Computed values

ωB97M-V//ωB97X-D3(BJ) gives gaseous Ru(CO)4(NMe3) (name: tetracarbonyl(trimethylamine)ruthenium) a cation relaxation energy (E_relaxed − E_neutral geometry) of -1.05 eV. HSE06 on r2SCAN geometries predicts that an O atom (bonded to 3 Ga; 3.35 Å from the defect) at interstitial H (charge +1; as a hydroxyl; nearest metals In at 2.5 Å, Ga at 2.5 Å, In at 2.6 Å, Ga at 3.0 Å and Ga at 3.0 Å) in a-InGaZnO (In:Ga:Zn = 1:2:1) (remark: such values missed their lab check; a learned potential made the glass; includes a lasting rearrangement of the glass) has a nuclear quadrupole coupling constant C_Q of ¹⁷O of 5.54 MHz.